DFT results

rev-vdW-DF2 predicts that solid Rh(C8H12)(C7H7O) (C8H12 has SMILES CC1=C(C)C(C)=C1C, C7H7O has SMILES CC([O-])=C1C=CC=C1) (molecular solid, space group: P-1, formula units per primitive cell: 2, packing: hypothetical, from the Co analog) has a mean Rh-C bond length of 2.183 Å, a shortest intermolecular C-H contact of 2.63 Å, a shortest intermolecular O-H contact of 2.41 Å, a shortest intermolecular H-H contact of 2.30 Å and a shortest intermolecular Rh-O contact of 4.31 Å.

rev-vdW-DF2 gives solid Rh(C5Me5)(cod) (molecular crystal, space group P21/c, 4 formula units per primitive cell, hypothetical packing copied from the Co analogue) a mean Rh-C bond length of 2.192 Å, a shortest intermolecular C-H contact of 2.62 Å, a shortest intermolecular H-H contact of 2.17 Å and a shortest intermolecular C-C contact of 3.37 Å.